DFT results

compound	symmetry	case	functional	remark	result
polar Pca2₁ Hf0.5Zr0.5O2 with cation-site fractions of 3.12% Mg and 3.12% W	-	fully relaxed, one Hf15Zr15MgWO64 SQS, uniform shift-across (SA) switching path through Pbcm, O passing through the cation planes	r²SCAN	not checked against measurements	energy barrier to polarisation reversal, ΔEb 159.5 meV per formula unit; total energy change on polarization reversal with the dopant configuration frozen -0.3 meV per formula unit; spontaneous polarisation along c, taken as half the switched charge 70.3 μC/cm2
β-trisilicon tetranitride	P6_3/m	Mg–B defect pair (Mg_Si–B_Si), charge -2, spin 1/2, about Cs symmetry, nucleus: N with 3 Si at 1.72 to 1.76 Å, 2.87 Å from the atom with the most spin, mean of 2 alike	HSE06	-	¹⁴N Fermi contact hyperfine constant 3.60 MHz; dipolar hyperfine coupling T of ¹⁴N (A∥ = A_iso + 2T) 2.86 MHz; ¹⁴N NQCC -1.87 MHz; EFG asymmetry (Vxx − Vyy)/Vzz 0.02; N↑ − N↓ in the atom's Voronoi cell 0.047 electrons; integrated s spin density inside the atomic PAW sphere 0.002 electrons
oxidative addition reaction RhH(CO)3 + Si2H6 → RhH(SiH3)2(CO)3 in the gas phase	-	-	ωB97X-D3(BJ)	-	Rh partial charge in the first reactant (Hirshfeld scheme) 0.07 e; Si-Si bond length (reacting bond, second reactant) 2.33 angstrom; Mayer bond order of the reacting Si–Si bond in the second reactant 0.95; Hirshfeld stockholder charge on the Si atom where the second reactant reacts 0.2 e
wurtzite Al0.67Sc0.33N(0001) film sandwiched between Ti-terminated TiN(111) electrodes under short-circuit conditions	-	8 cation planes thick, ordered alloy with zigzag chains of the rarer cation, rock-salt TiN strained to fit the film, abrupt single-domain model, with 1 N removed and 1 O added for each outermost cation at its top interface, polarized away from the top interface	RPBE on r2SCAN+rVV10 geometries	not checked against measurements; the electrode is strained by up to 5.6%	normal component of the electric field within the film (negative if directed against the polarisation) 3.7 MV/cm
B-site Co substitutional in a freestanding hexagonal BN sheet	-	-	HSE06	such values missed their lab check	ε(+/0) − Ev -0.41 eV; defect level ε(+1/0) with respect to the vacuum level -6.98 eV; ε(0/-) − Ev 3.15 eV; defect level ε(0/-1) with respect to the vacuum level -3.42 eV
V_As with 2 H added near the interface of Al2O3 on As-terminated GaAs(001)	-	in the GaAs, 0.7 Å away from interface 1 with Al2O3, top (001) face, arsenic termination	HISS	one site in one model; includes a wider rearrangement of the stack; the defect moves or rebonds away from this site; not checked against measurements	passivation energy referenced to molecular H2 (negative = exothermic, EF at mid-gap of GaAs) -1.15 eV
shorted metal-ferroelectric-metal structure of Pca2_1 ZrO2(001) with Ru(0001) as top and bottom electrodes	-	8-cation-plane film, Ru (hcp) strained to match, abrupt contacts, single-domain state, P vs. cubic fluorite	RPBE on r2SCAN+rVV10 geometries	not checked against measurements; the electrode is strained by up to 5.5%	normal component of the electric field within the film (negative if directed against the polarisation) 2.6 MV/cm
CO on H-terminated 4H-SiC(000-1), all top-layer C dangling bonds capped by H	-	adsorbed without dissociation, 1.02/nm²	r2SCAN+rVV10	-	closest nonbonded contact between adsorbate C and surface H 2.79 angstrom; largest Δr(C–O) upon adsorption 0.000 angstrom
slab of Ge(111) whose top-layer atoms are each capped with one H	-	etch step (*Ge)GeH3 + HF(g) + H2O(g) → *GeH + GeH3F(g) + H2O(g) (HF breaking the last Ge-Ge back bond, with H2O as the proton's relay), 1.25 nm² supercell	transition-state theory on HSE06-D3(BJ)//r2SCAN+rVV10	r2SCAN+rVV10 missed its lab check on barriers	log10 of the forward rate constant (s⁻¹) at 25 °C, starting from the adsorbed reactant -17.7; log10 of the forward rate constant (s⁻¹) at 250 °C, starting from the adsorbed reactant -5.9; log10 of the forward rate constant (s⁻¹) at 600 °C, starting from the adsorbed reactant 0.3
Fe segregant at the Σ11 (113)[1-10] STGB in fcc Cu	-	0.85 nm² per solute atom	r²SCAN	only its sign was checked against measurements	Rice-Wang change in cleavage work per impurity atom (negative when embrittling), impurity left in place on cleavage 0.20 eV; change in work of separation per unit area (solute left in its as-cleaved position) 0.04 J/m^2
wurtzite GaN	P63mc	Fe on Ga's site next to Li on Ga's site, charge -2, spin 5/2, about Cs symmetry, nucleus: Ga with 4 N at 1.88 to 1.99 Å, 3.14 Å from the atom with the most spin, mean of 2 alike	r2SCAN on HSE06 geometries	the isotropic part lacks core polarization; in a test radical the isotropic part was over 25% off the all-electron value	A_iso(⁶⁹Ga) 18.5 MHz; dipolar hyperfine coupling T(⁶⁹Ga) (A∥ = A_iso + 2T) 1.52 MHz
fluorinated bixbyite In2O3(111), with 3.4 F per nm²	-	reaction In* + 3 F* + 3 iPrOH(g) → In vacancy + In(OiPr)3(g) + 3 HF(g) at a top In atom (originally bonded to 3 O and 3 F), 1.78 nm² cell	ωB97M-V//r2SCAN+rVV10	r2SCAN+rVV10 missed its lab check on which materials etch	overall energy of reaction per atom etched 7.48 eV